* (NH4)6Tl3Mg8RuF27 [P1, triclinic]: HSE06 calculated direct band gap 4.18 eV, calculated E_g^SOC 3.98 eV
* LiTl2In3F12 [C2, monoclinic]: r²SCAN+rVV10 crystal density 5.14 g/cm^3, crystal binding energy relative to isolated atoms 4.04 eV per atom